Computed values

formula  space group  system  functional  remark  result
orthorhombic Al5P2As2Sb  Imm2  -  GFN1-xTB (tight binding)  -  mean atomic volume 22.2 Å³ per atom
orthorhombic Mg2ZnO3 (magnesium zinc oxide)  Immm  pressurized to 4 GPa  DFT (r2SCAN)  -  mean atomic volume 9.2 Å³ per atom
tetragonal intermetallic TiNbIr6  P4/mmm  -  r²SCAN+SOC  -  mean density of states in a window of roughly ±0.2 eV centred on EF 0.494 states/eV per atom
monoclinic In5N3As2  C2  -  DFT (r2SCAN)  -  mean atomic volume 19.8 Å³ per atom
tetragonal intermetallic Ba3In2Zn  P4/mmm  -  PET-OMAD-S (machine-learned potential)  -  minimum optical phonon frequency ω_min at the Γ point (imaginary modes negative) 41.33 cm-1
tetragonal intermetallic TiCoAl  I4mm  -  r²SCAN+rVV10  -  mean atomic volume 13.3 Å³ per atom
tetragonal InGa2AlSb4 (indium gallium aluminum antimonide)  P-42m  under biaxial strain of -1% in the (001) plane  CAM-B3LYP  -  theoretical minimum vertical band gap 2.945 eV; strain-induced change in total energy 1.994 meV per atom; mean biaxial stress (tension positive) -0.968 GPa
Mo2RuIr5Al4  I4/mmm  +1.6% uniaxial strain along [100]  PET-MAD-S 1.6 (machine-learned potential)  without LO-TO splitting  ω_max(Γ) 403 cm-1
monoclinic intermetallic VAu5  P2/m  +1.5% (001) biaxial strain, out-of-plane dimension fixed  DFT-PBEsol  -  mean density of states in a window of roughly ±0.4 eV centred on EF 0.703 states/eV per atom; maximum zone-centre vibrational frequency of the computational cell 181.1 cm-1; maximum site-projected spin moment 2.389 Bohr magnetons; strain-induced change in total energy 7.736 meV per atom; mean biaxial stress (tension positive) 4.732 GPa
rhombohedral HgZn4Te5 (mercury zinc telluride)  R3m  pressurized to 1 GPa  PET-OMat-S (machine-learned potential)  -  minimum optical phonon frequency ω_min at the Γ point (imaginary modes negative) 20.94 cm-1
cubic Ni2GeO4  Fd-3m  pressurized to 16 GPa  rigid-ion Morse (force field)  without LO-TO splitting  ω_max(Γ) 977 cm-1
trigonal In4Al2As3Sb3  P3m1  -  DFT (LDA)  doubtful: it includes the strain energy of another functional's geometry  formation energy from the elements -0.17 eV atom⁻¹